r2SCAN+rVV10 predicts that the etch step (*O)3Si(CH3) + HF(g) + NH3(g) → (*O)2SiF(CH3) + *OH + NH3(g) (HF breaking the Si-O back bond, with NH3 as the proton's relay) on amorphous SiO2 with 4.1 Si-CH3 per nm² (at the Si that starts bonded to O at 1.61, O at 1.64, O at 1.66 and C at 1.84 Å, whose 1.66 Å bond breaks, 1.45 nm² cell) (remark: may include the release of crowding strain; one patch of a glass that a learned potential made; one site of one small amorphous model) has a Si–F distance of the newly created bond at the product geometry of 1.59 Å and an O–H distance of the newly created bond at the product geometry of 0.96 Å. r2SCAN+rVV10 gives the etch step (*N)2(*NH)Si(OCH3) + HF(g) + H2O(g) → (*N)2(*NH)SiF + CH3OH(g) + H2O(g) (HF replacing OCH3, with H2O as the proton's relay) on β-Si<sub>3</sub>N<sub>4</sub>(0001) slab capped with 6.0 NH<sub>2</sub>/nm² and 6.0 NH/nm² (periodic slab with a lateral area of 1.50 nm²) a Si–F distance of the newly created bond at the product geometry of 1.61 Å. r2SCAN+rVV10 predicts that the etch step (*Ge)(*Si)SiF2 + HF(g) → (*Ge)SiF3 + *SiH (HF breaking the Si-Si back bond; once the site has reacted with 1 F2; Ge in place of one of the site's Si neighbours) on Si(100)-(2×1), with one F on each dimer atom (1.18 nm² cell) has a Si–F distance of the newly created bond at the product geometry of 1.57 Å and a Si–H distance of the newly created bond at the product geometry of 1.49 Å.